PBEsol on HSE06 geometries run on magnesium oxide, iron at the magnesium position (FeMg), charge 0, spin 2, about C2h symmetry, nucleus: Mg with 6 O at 2.09 to 2.10 Å, 4.22 Å from the atom with the most spin, mean of 2 alike finished: quadrupole coupling eQVzz/h of ²⁵Mg = -0.07 MHz, net spin on the atom (in its Voronoi cell) = 0.005 electrons
r²SCAN+rVV10 run on CoCp(CO)2 adsorbed on a free monolayer of MoS2, with one top S in 16 missing, coverage 0.72 per nm², intact (remark: at best metastable, as a reacted form is lower in r2SCAN+rVV10) finished: shortest nonbonded distance from adsorbate Co to surface S = 3.71 Å
r²SCAN on r²SCAN+rVV10 geometries run on bare Al(111) surface, Cl atom (in AlCl2; bonded to Al) of the adsorbed product of the step AlCl3 → AlCl2* + Cl*, adsorption density 0.91 nm⁻² (remark: the product may have lower forms) finished: Bader charge of Cl (ground state) = -0.80 e, Bader charge of Cl (with the core hole, counting its charge) = -0.07 e, adsorbate's gain of Bader electrons with the core hole (which overstates the charge transfer) = 0.91
PBEsol (partly with r²SCAN force constants) + T-matrix and Boltzmann transport run on C in Fd-3m, Mg on C's site, neutral, 2 unpaired electrons (remark: the same calculation in r2SCAN missed its lab check; leaves out scattering by the defect's spin or reorientation; rough, as its spin state depends on the k-points; sensitive to a small gap between the defect's levels) finished: lattice thermal conductivity at 300 K (1e17 defects/cm³) = 2260 W/(m K), lattice thermal conductivity at 300 K (1e18 defects/cm³) = 1950 W/(m K), lattice thermal conductivity at 300 K (1e19 defects/cm³) = 1060 W/(m K), lattice thermal conductivity at 300 K (1e20 defects/cm³) = 290 W/(m K)
rev-vdW-DF2//r²SCAN+rVV10 run on ScF3(100) at its sixfold site, ligand transfer F* + Hacac → acac* + HF, which hands acac to a top Sc atom (originally bonded to 6 F), 1.62 nm² cell (remark: r2SCAN+rVV10 missed its lab check on barriers; a higher saddle may lie on the way; a lower path may exist; a more strongly bound state lies off this path; the barrier may be largely the molecule's release from another site; the saddle covers only part of the step) finished: overall barrier (largest rise from any state to a later one, desorption included) = 0.90 eV
r²SCAN-D4/SMD//B3LYP-D4 run on HF2⁻-mediated Si–N bond breaking in the Si(OH)3-NHSiH3 cluster model of silicon nitride in water, 2 extra explicit H2O, [etchant] = 1 M, associative pathway (remark: this method missed its lab check; the change with temperature is unreliable; ωB97M-V's Si-N barriers are far below those from measured etch rates) finished: log10 of the Eyring rate per bond in s⁻¹ (80 °C, 1 mol/L of etchant) = 5.0
DFT-r2SCAN run on polar orthorhombic Hf0.5Zr0.5O2 (space group 29) with cation-site Sr at 3.12% and compensating O vacancies on 1.56% of the O sublattice, uniform cation-plane-crossing switching path through Pbcm (oxygen crosses), (001) film, ε_biax = +2%, one quasirandom Zr16Hf15SrO63 cell (remark: not checked against measurements) finished: switching barrier = 168.7 meV per formula unit, energy of the reversed state relative to the start, with the dopants left in place = 1.0 meV per formula unit, spontaneous polarization (half the charge switched along c) = 70.4 μC/cm²
DFT (LDA) run on parallel bilayer of Bi2Se3 in AbCaB CaBcA stacking, stacking written from the bottom layer up, anion sites capitalized (remark: not checked against measurements) finished: interlayer spacing between the facing atomic planes = 2.397 Å, interlayer shear mode of rigid layers = 18.2 cm-1, interlayer breathing mode of rigid layers = 23.7 cm-1
DFT-r2SCAN run on amorphous Ga-Zn-O with Ga:Zn = 1:1, 12 O atoms (those within 4 Å of the defect) at an O vacancy (charge +2; the missing O was bonded to 1 Ga and 2 Zn; nearest metals Ga at 2.3 Å, Zn at 2.4 Å, Zn at 2.9 Å, Ga at 2.9 Å and Ga at 3.1 Å) (remark: not checked against measurements; a learned potential made the glass; without the cell's charged background, about 0.2 eV higher per unit of positive charge) finished: mean initial-state O 1s binding-energy shift (relative to the same atoms without the defect) = 0.36 eV
TASK on r²SCAN geometries run on Pb-doped 4H-SiC (P6₃mc, 1.3×10²¹ cm⁻³, 2.78% of C sites substituted), neutral dopants periodically arranged on hexagonal sites (4 Si neighbors, symmetry 3m), undoped lattice constants from r2SCAN, SOC omitted (remark: not checked against measurements; another form is close in energy, and other methods may prefer it) finished: shift on doping of the lowest level into which the conduction band edge splits = -0.116 eV, spectral weight of the lowest level into which the conduction band edge splits = 78 %, shift on doping of the second-lowest level into which the conduction band edge splits = 0.139 eV, spectral weight of the second-lowest level into which the conduction band edge splits = 10 %
DD-r²SCAN run on wurtzite GaN in P63mc, B on Ga's site next to Li on Ga's site, net spin 0 μB at charge 0 and 1 μB at charge -1 (remark: the same atoms are lower as another defect; a lower electronic state was found; such values missed their lab check) finished: relaxation energy (charge 0, from the geometry of charge -1) = 1.15 eV
r²SCAN on r²SCAN+rVV10 geometries run on Cu2O(111) (clean surface), C atom (bonded to H and 2 C) of intact adsorbed acetylacetone (enol), adsorption density 0.81 nm⁻² (remark: another termination may be more stable; the surface is metastable, as it has a lower form; includes a rearrangement of the slab) finished: Bader charge of C (ground state) = 0.12 e
r²SCAN+rVV10 run on layered h-Al0.67Sc0.33N (constrained flat) doped with 2.08 cat.% Zn and with O on 2.08% of the anion sites, unstressed, disorder represented by a single Al31Sc16ZnN47O quasirandom cell finished: volume per cation site = 21.85 Å³, c/a ratio = 1.254
DFT-r2SCAN run on amorphous Ga-Zn-O with Ga:Zn = 5:1, O atom (bonded to 3 Ga; 3.62 Å from the defect) at interstitial H (charge -1; as a hydroxyl; nearest metals Ga at 2.5 Å, Ga at 2.5 Å, Ga at 2.5 Å, Zn at 2.6 Å and Ga at 3.2 Å) (remark: not checked against measurements; a learned potential made the glass; metals trap two of the electrons; without the cell's charged background, about 0.2 eV higher per unit of positive charge; with the core hole its sign may differ) finished: initial-state O 1s binding-energy shift (relative to its element's mean in the defect-free film) = 0.63 eV, initial-state O 1s binding-energy shift (relative to the same atom without the defect) = -0.40 eV
DFT-PBEsol run on α-In2Se3-type monolayer of AlInSeTe2 with Te-Al-Se-In-Te stacking from the bottom, vs. polar structure (tetrahedral metal below), oppositely polarized structure, lattice relaxed separately (remark: not checked against measurements; the gap closes away from the polar form, so it's sensitive to the k-mesh) finished: energy relative to the polar form = 94.11 meV per 5-atom cell
RPBE//r²SCAN+rVV10 run on (110)-oriented NiF2 surface, reaction Ni* + 2 F* + HI(g) → Ni vacancy + NiFI(g) + HF(g) at a top Ni atom (originally bonded to 5 F), 1.20 nm^2 surface supercell (remark: r2SCAN+rVV10 missed its lab check on which materials etch) finished: overall reaction energy per atom removed = 1.89 eV